First-principles data

Compound & Symmetry & Functional & Longest Hg–neighbour distance in the first coordination sphere [Å] \\
\hline
C2H6Hg & P21/c & r²SCAN+D3(BJ) & 2.104 \\